The (001) face of monoclinic ordered WGe0.5Si1.5 (P2_1/m, No. 11) (d_slab = 7.9 Å) was studied in r2SCAN, where its vacuum work function equals 4.83 eV.